| crystal | space group | system | functional | result |
|---|---|---|---|---|
| HfTiSiGe | Pm | As substituting for Ge (9-fold site), 25% As | PBEsol | unit-cell edge length a 5.146 Å; unit cell dimension b 3.767 Å; c lattice constant 6.701 Å; mean dopant–neighbour distance over the 9 closest atoms 2.706 Å; volume change per atom 0.056 % |
| MoSiC2 | R3m | - | PET-OMat-S (machine-learned potential) | elastic stiffness coefficient c44 57.23 GPa |